First-principles data

Y6SnAs2Te3 (space group C2/m) | r2SCAN+rVV10 | elastic constant C11 156 GPa | elastic constant C12 22.2 GPa | elastic constant C13 28.0 GPa | elastic constant C22 125 GPa | elastic constant C23 61.7 GPa | elastic constant C33 117 GPa
CsBa₂Cr₂F₁₁ (space group I4/mmm) | r2SCAN+U | elastic constant C11 53.1 GPa | elastic constant C12 29.0 GPa | elastic constant C13 39.8 GPa | elastic constant C33 79.9 GPa | elastic constant C44 18.8 GPa | elastic constant C66 25.4 GPa
RhAsS (space group Pmn2₁) | r2SCAN meta-GGA | Rh 4d electron count per atom (filled states) 8.1 | occupied Rh 4d band centre relative to the VBM -3.15 eV | As 4s electron count per atom (filled states) 1.6 | occupied As 4s band centre relative to the VBM -11.41 eV | As 4p electron count per atom (filled states) 3.2 | occupied As 4p band centre relative to the VBM -4.04 eV
Ti₆CP₂ (space group P6̄2m) | r2SCAN meta-GGA | shortest Ti–C distance 2.27 Å | shortest Ti–P distance 2.53 Å
W₆AlSi (space group Pm3̄) | r2SCAN meta-GGA | average atomic basin volume of tungsten from Bader analysis 16.8 Å^3 | average atomic basin volume of aluminum from Bader analysis 5.6 Å^3 | average atomic basin volume of silicon from Bader analysis 14.2 Å^3
La₄Bi₂PN₂ (space group C2/m) | r2SCAN+rVV10 | incompressibility 38 GPa
AlOF (space group P4₁2₁2) | r2SCAN meta-GGA | in-plane (ab) hole effective mass 1.9 m_0 | hole effective mass along [001] 7.4 m_0
BaAg₂SiTeS₃ (space group Cm) | r2SCAN+rVV10 | shortest Si–S distance 2.12 Å | shortest Si–Te distance 2.51 Å | shortest Ag–S distance 2.53 Å | shortest Ba–S distance 3.26 Å